Calculated properties

We ran r2SCAN on r2SCAN+rVV10 geometries on a surface In atom (bonded to 5 O; 1.5 Å below the adsorbate-free surface's top heavy atom) beside the adsorbed product of the step O-InMe2* + H2O2 → O-InMe(OMe)* + H2O (earlier: InMe3 binds at O-H and loses Me as CH4) on hydroxylated (111) surface of bixbyite-type In2O3 with a bridging OH coverage of 3.4 nm⁻² (θ = 0.56 nm⁻²) (remark: the product may have lower forms) and found that its ground-state Bader charge of In is 1.88 e and its Bader charge of In with the core hole (hole charge included) is 2.28 e.